Li3BS3 (space group Pnma), Si on B's site / r2SCAN with HSE06 band edges / emission width at 300 K (electron capture at charge +1): 0.64 eV
Al4B6O15 (space group R3, #146), missing oxygen atom (v_{O}), on the 9b lattice site at 0.07, 0.68, 0.26 / r2SCAN with HSE06 band edges (remark: further charges may be stable) / emission width at 300 K (electron capture at charge +1): 1.06 eV
rhombohedral LiNbO3 (space group R3c, #161), copper on the niobium site (Cu_{Nb}) / r2SCAN with HSE06 band edges (remark: further charges may be stable) / emission width at 300 K (hole capture at charge -3): 0.58 eV
β-BeO, oxygen self-interstitial (O_{i}) / r2SCAN with HSE06 band edges / emission width at 300 K (hole capture at charge -1): 1.10 eV